Calculated properties

- CrMnPBi (P3m1, #156): GGA-PBEsol net magnetization 1.2 μ_B/atom
- CoAl (cobalt aluminide) (C2/m, #12), +2% biaxial strain in the (010) plane: GGA-PBEsol net magnetization 0.1 μ_B/atom
- FeCo3 (Cmmm, #65): DFT-LDA net magnetization 1.2 μ_B/atom
- α-iron: r²SCAN net magnetization 2.6 μ_B/atom; vs experiment: saturation moment per atom 2.216 μB (near 0 K)
- Sr2WMoO6 (Fm-3m): r²SCAN net magnetization 0.2 μ_B/atom
- MnSiN2 (manganese silicon nitride) (Cm, #8), -1.5% uniaxial strain along [001]: GGA-PBEsol net magnetization 0.0 μ_B/atom
- ordered TiS1.5Te0.5 (P3m1, #156), on the lattice of Mo2S3Te: GGA-PBE net magnetization 0.1 μ_B/atom
- Fe5Co2Ni3 (P4/mmm, #123), +3.38% shear strain between [001] and [110]: DFT-LDA net magnetization 1.4 μ_B/atom
- MnFeNi6 (P4/mmm, #123), +2% biaxial strain in the (001) plane: RPBE net magnetization 1.3 μ_B/atom
- SbFeNi2O6 (R3, #146), +2% biaxial strain in the (0001) plane: GGA-PBE (remark: doubtful) net magnetization 0.5 μ_B/atom
- MnCuCd2 (P4/mmm, #123), on the lattice of MnCuZn2: GGA-PBE net magnetization 0.6 μ_B/atom
- EuZnSiSe4 (Ama2, #40), +1% biaxial strain in the (010) plane: DFT-LDA net magnetization 1.0 μ_B/atom